Simulation summary

Task: estimate the scalar-relativistic Hartree-Fock result for an isolated system of one neutral rhenium atom and one neutral mercury atom (lowest electronic state found, head-on collision, by centre-of-mass energy) (remark: not checked against measurements; lacks spin-orbit coupling, which matters here).
Answer: distance of closest approach (at 1 eV) 2.656 Å, distance of closest approach (at 3 eV) 2.279 Å, distance of closest approach (at 10 eV) 1.916 Å, distance of closest approach (at 30 eV) 1.613 Å and distance of closest approach (at 100 eV) 1.282 Å